Relaxed structures from a DFT study of the gas-phase oxidative addition Rh(acac)(cod) + CH3OH → RhH(CH3O)(acac)(cod); acac: acetylacetonate, cod: 1,5-cyclooctadiene

They can include metastable forms and fragments. Learned potentials proposed many of the starting structures.

A free molecule (14 C, 23 H, 3 O and 1 Rh atoms, singlet), relaxed in ωB97X-D3(BJ):
41
pbc="F F F"
Rh -0.313 -0.664 0.212
C 3.452 1.64 -0.419
H 3.947 2.004 -1.329
H 4.146 0.986 0.133
H 3.211 2.489 0.238
C 2.188 0.857 -0.709
O 1.517 0.524 0.301
C 1.878 0.558 -2.06
H 2.563 0.937 -2.818
C 0.819 -0.24 -2.514
C 0.705 -0.529 -3.994
H -0.316 -0.301 -4.333
H 0.87 -1.606 -4.152
H 1.431 0.038 -4.592
O -0.089 -0.794 -1.813
C 1.568 -2.775 -0.423
H 0.914 -3.209 -1.207
H 2.183 -3.599 -0.011
H 2.262 -2.069 -0.923
O 0.856 -2.194 0.627
C -1.257 -1.165 2.103
H -0.919 -2.191 2.274
C -0.325 -0.155 2.303
H 0.685 -0.462 2.588
C -0.69 1.307 2.52
H 0.053 1.752 3.198
H -1.652 1.358 3.053
C -0.743 2.145 1.226
H -1.423 3.007 1.36
H 0.254 2.559 1.031
C -1.155 1.36 -0.002
H -0.734 1.709 -0.951
C -2.21 0.468 -0.059
H -2.552 0.16 -1.051
C -3.164 0.223 1.105
H -4.168 0.029 0.7
H -3.251 1.152 1.688
C -2.756 -0.95 2.018
H -3.203 -1.88 1.636
H -3.164 -0.803 3.034
H -1.418 -1.678 0.013
